Computed values

According to HSE06, interstitial H near the orthorhombic HfO2(100)/amorphous Al2O3 interface (0.2 Å into the amorphous Al2O3 from interface 1, bonded to 1 O at charge +1, bonded to 2 Al at charge -1) (remark: one site in one model; a metastable level; the H stays a proton, with its electrons on the stack's own atoms; its depth differs with its charge; this method missed its lab check; includes rebonding) has a vertical level above valence band of orthorhombic HfO2 (charge -1 to 0) of 0.41 eV, a relaxation energy after the vertical transition (charge -1 to 0) of 2.22 eV and a mass-weighted displacement ΔQ between the charge states (0/-1) of 9.0 amu^½ Å.